| compound | space group | method | result |
|---|---|---|---|
| Sr<sub>3</sub>TeS<sub>2</sub> | No. 164 | r²SCAN+rVV10 shifted to the HSE06 gap | refractive index extrapolated to infinite wavelength 2.19; electronic part of the relative permittivity (ε<sub>el</sub>) 4.81; n at 589 nm 2.32; Δn (long-wavelength limit) 0.008; birefringence (λ = 589 nm) 0.002; optical absorption edge at 1 μm⁻¹ (direct transitions only) 2.98 eV |
| PuKRb<sub>2</sub>F<sub>6</sub> | No. 12 | r²SCAN shifted to the HSE06 gap | optical absorption edge at 1 μm⁻¹ (direct transitions only) 5.68 eV; calculated absorption onset relative to the band gap 2.28 eV; optical absorption edge at 10 μm⁻¹ (direct transitions only) 5.95 eV; 589 nm absorption coefficient due to k-conserving transitions 0.00 per μm; limiting efficiency of a 0.5-micrometre-thick solar cell based on the direct absorption spectrum 0.0 % |
| Sr2ZnIn | P4/mmm | r2SCAN | reflectance trough wavelength 670 nm; reflectivity at the bottom of the spectral dip 58 % |
| SnAgCa<sub>2</sub> | No. 123 | r2SCAN | hyperbolic bandwidth 0.14 eV; avg. Im ε<sub>inter</sub> for λ from 800 to 2500 nm 30 |
| Sc<sub>7</sub>CoCl<sub>12</sub> | No. 148 | r2SCAN | energy separation between the two highest valence bands 0.00 eV |
| Sn<sub>3</sub>PdNi<sub>2</sub>La<sub>3</sub> | No. 189 | r2SCAN | L* 78; colour parameter a* 1; CIELAB b* 0.00; C* 1 |
| RhUGeO | No. 129 | r2SCAN | minimum U–O interatomic distance 2.35 Å; minimum Rh–Ge interatomic distance 2.42 Å |
| Ga<sub>2</sub>Rb<sub>2</sub>As<sub>2</sub>O<sub>7</sub> | No. 164 | r2SCAN | E_above_hull 0.0 meV per atom; cohesive energy (E<sub>coh</sub>) 4.36 eV/atom; density ρ 4.02 g cm⁻³ |
| Sn<sub>2</sub>Pt<sub>7</sub>Sr<sub>3</sub> | No. 166 | r2SCAN | absorption cross section per particle volume (C<sub>abs</sub>/V) for a small sphere immersed in water, 400 to 700 nm 21 μm²/μm³; absorption cross section per particle volume (C<sub>abs</sub>/V) for a small sphere immersed in water, 700 to 1350 nm 4.1 μm²/μm³ |
| AgGdPbS<sub>3</sub> | No. 12 | r2SCAN | per-atom electron population of the occupied Gd(4f) states 7.1; VBM-referenced center of mass of the occupied Gd 4f partial DOS -4.76 eV; per-atom electron population of the occupied S(3p) states 4.8; VBM-referenced center of mass of the occupied S 3p partial DOS -2.56 eV |
| SnAl<sub>2</sub>Ba<sub>3</sub>Si | No. 44 | r2SCAN | bulk elastic modulus 35 GPa |
| Bi<sub>2</sub>Y<sub>3</sub>Se | No. 164 | r²SCAN+rVV10 | hyperbolic bandwidth 0.14 eV; avg. Im ε<sub>inter</sub> for λ from 800 to 2500 nm 11 |
| NiMoNb<sub>6</sub> | No. 139 | r2SCAN | interband ε<sub>2</sub> at 0.5 eV 132; interband ε<sub>2</sub> at 0.75 eV 100; interband ε<sub>2</sub> at 1 eV 69; interband ε<sub>2</sub> at 1.25 eV 52; interband ε<sub>2</sub> at 1.5 eV 48; interband ε<sub>2</sub> at 2 eV 29 |
| Zr<sub>3</sub>C<sub>2</sub>N | No. 139 | r2SCAN | real dielectric function ε<sub>1</sub>(633 nm) 4.3; imaginary part of the dielectric constant at a wavelength of 633 nm 7.0 |
| C10H10Cl2O3 | P21 | HSE06 | calculated electronic band gap 5.01 eV |
| TiSrF<sub>6</sub> | No. 148 | r²SCAN shifted to the HSE06 gap | optical absorption edge at 1 μm⁻¹ (direct transitions only) 7.32 eV; calculated absorption onset relative to the band gap 0.08 eV; optical absorption edge at 10 μm⁻¹ (direct transitions only) 7.64 eV; 589 nm absorption coefficient due to k-conserving transitions 0.00 per μm; limiting efficiency of a 0.5-micrometre-thick solar cell based on the direct absorption spectrum 0.0 % |